Simulation summary

Ag3P11 (space group Cm, No. 8) by DFT-r2SCAN => lattice thermal conductivity in its best direction at 300 K by the Boltzmann equation in r2SCAN 2.25 W/(m K)
Sc2InO (space group P6_3/mmc, No. 194), temperature: 300, grain: 20 by DFT-r2SCAN (remark: without scattering by electrons; metallic, and in good metals electrons carry most of the heat; the lattice part leaves out scattering by electrons, so may be too high) => lattice thermal conductivity in its best direction at 300 K by the Boltzmann equation in r2SCAN 11.27 W/(m K), mean lattice thermal conductivity with one isotope of each element at 300 K by the Boltzmann equation in r2SCAN 9.96 W/(m K), lattice thermal conductivity along a at 300 K by the Boltzmann equation in r2SCAN 11.27 W/(m K), lattice thermal conductivity along b at 300 K by the Boltzmann equation in r2SCAN 11.27 W/(m K), lattice thermal conductivity along c at 300 K by the Boltzmann equation in r2SCAN 7.29 W/(m K)
CuGaSnS4 (space group Imma, No. 74), temperature: 300 by r2SCAN+rVV10 => lattice thermal conductivity in its best direction at 300 K by the Boltzmann equation in r2SCAN 5.75 W/(m K), mean lattice thermal conductivity with one isotope of each element at 300 K by the Boltzmann equation in r2SCAN 5.44 W/(m K), share of the heat-carrying phonons' scattering that is by four-phonon collisions at 300 K by the Boltzmann equation in r2SCAN 8.1 %, free path beyond which half of the heat is carried at 300 K by the Boltzmann equation in r2SCAN 112.9 nm, lattice thermal conductivity along a at 300 K by the Boltzmann equation in r2SCAN 5.75 W/(m K), lattice thermal conductivity along b at 300 K by the Boltzmann equation in r2SCAN 5.03 W/(m K)
Cu2ZnSiTe4 (space group I-4), temperature: 300 by DFT-r2SCAN => lattice thermal conductivity in its best direction at 300 K by the Boltzmann equation in r2SCAN 7.83 W/(m K), mean lattice thermal conductivity with one isotope of each element at 300 K by the Boltzmann equation in r2SCAN 7.96 W/(m K), share of the heat-carrying phonons' scattering that is by four-phonon collisions at 300 K by the Boltzmann equation in r2SCAN 13.8 %, free path beyond which half of the heat is carried at 300 K by the Boltzmann equation in r2SCAN 128.1 nm, lattice thermal conductivity along a at 300 K by the Boltzmann equation in r2SCAN 7.83 W/(m K), lattice thermal conductivity along b at 300 K by the Boltzmann equation in r2SCAN 7.83 W/(m K)
orthorhombic ZnGeN2 (space group Pna21) by r2SCAN+rVV10 => lattice thermal conductivity in its best direction at 300 K by the Boltzmann equation in r2SCAN 69.21 W/(m K)
PbS2 (space group P6_3mc, No. 186) by r2SCAN+rVV10 => lattice thermal conductivity in its best direction at 300 K by the Boltzmann equation in r2SCAN 5.43 W/(m K)
Cu2ZnSiSe2S2 (space group Pc), temperature: 300 by DFT-r2SCAN => lattice thermal conductivity in its best direction at 300 K by the Boltzmann equation in r2SCAN 4.85 W/(m K), mean lattice thermal conductivity with one isotope of each element at 300 K by the Boltzmann equation in r2SCAN 4.66 W/(m K), share of the heat-carrying phonons' scattering that is by four-phonon collisions at 300 K by the Boltzmann equation in r2SCAN 11.1 %, free path beyond which half of the heat is carried at 300 K by the Boltzmann equation in r2SCAN 172.8 nm, lattice thermal conductivity along a at 300 K by the Boltzmann equation in r2SCAN 4.60 W/(m K), lattice thermal conductivity along b at 300 K by the Boltzmann equation in r2SCAN 4.53 W/(m K)
Ca4Hf4O11 (space group Pm, No. 6) by DFT-r2SCAN => lattice thermal conductivity in its best direction at 300 K by the Boltzmann equation in r2SCAN 3.72 W/(m K)
Sr2P2Se6 (space group P21/c) by r2SCAN+rVV10 => lattice thermal conductivity in its best direction at 300 K by the Boltzmann equation in r2SCAN 1.56 W/(m K)
KSnO2 (space group P-1) by r2SCAN+rVV10 => lattice thermal conductivity in its best direction at 300 K by the Boltzmann equation in r2SCAN 4.22 W/(m K)
PbZrO4 (space group P2/c), temperature: 300, grain: 20 by DFT-r2SCAN => lattice thermal conductivity in its best direction at 300 K by the Boltzmann equation in r2SCAN 10.34 W/(m K), mean lattice thermal conductivity with one isotope of each element at 300 K by the Boltzmann equation in r2SCAN 9.01 W/(m K), share of the heat-carrying phonons' scattering that is by four-phonon collisions at 300 K by the Boltzmann equation in r2SCAN 3.4 %, free path beyond which half of the heat is carried at 300 K by the Boltzmann equation in r2SCAN 49.2 nm, lattice thermal conductivity along a at 300 K by the Boltzmann equation in r2SCAN 9.69 W/(m K), lattice thermal conductivity along b at 300 K by the Boltzmann equation in r2SCAN 6.97 W/(m K)
Ag2BeSiSe4 (space group I-4) by r2SCAN+rVV10 => lattice thermal conductivity in its best direction at 300 K by the Boltzmann equation in r2SCAN 0.88 W/(m K)
Al4GeO8 (space group C2/m, No. 12) by DFT-r2SCAN => lattice thermal conductivity in its best direction at 300 K by the Boltzmann equation in r2SCAN 41.34 W/(m K)
Cu2MgSiTeS3 (space group Cm) by DFT-r2SCAN => lattice thermal conductivity in its best direction at 300 K by the Boltzmann equation in r2SCAN 4.75 W/(m K)
CuAlSnS4 (space group P4_122, No. 91), temperature: 300 by r2SCAN+rVV10 => lattice thermal conductivity in its best direction at 300 K by the Boltzmann equation in r2SCAN 6.69 W/(m K), mean lattice thermal conductivity with one isotope of each element at 300 K by the Boltzmann equation in r2SCAN 6.24 W/(m K), share of the heat-carrying phonons' scattering that is by four-phonon collisions at 300 K by the Boltzmann equation in r2SCAN 5.2 %, free path beyond which half of the heat is carried at 300 K by the Boltzmann equation in r2SCAN 169.2 nm, lattice thermal conductivity along a at 300 K by the Boltzmann equation in r2SCAN 5.95 W/(m K), lattice thermal conductivity along b at 300 K by the Boltzmann equation in r2SCAN 5.95 W/(m K)
Mg2HgS3 (space group Cmc2_1, No. 36), temperature: 300 by r2SCAN+rVV10 => lattice thermal conductivity in its best direction at 300 K by the Boltzmann equation in r2SCAN 2.88 W/(m K), mean lattice thermal conductivity with one isotope of each element at 300 K by the Boltzmann equation in r2SCAN 2.29 W/(m K), share of the heat-carrying phonons' scattering that is by four-phonon collisions at 300 K by the Boltzmann equation in r2SCAN 24.4 %, free path beyond which half of the heat is carried at 300 K by the Boltzmann equation in r2SCAN 11.8 nm, lattice thermal conductivity along a at 300 K by the Boltzmann equation in r2SCAN 2.00 W/(m K), lattice thermal conductivity along b at 300 K by the Boltzmann equation in r2SCAN 1.88 W/(m K)